DFT results

Crystal  Case  Theory  Remark  Ground-state QTAIM charge of Ge [e]  q_Bader(Ge) with the core hole (hole charge included) [e]
p(2×2) asymmetric-dimer reconstruction of clean Ge(100)  surface Ge atom (bonded to 3 Ge, and to F of the adsorbate; 0.5 Å below the adsorbate-free surface's top heavy atom) beside reacted NF3 (split into F2N (on Ge) and F (on Ge)), surface coverage 0.78 nm⁻²  r2SCAN on r2SCAN+rVV10 geometries  other products may be lower  0.68  0.46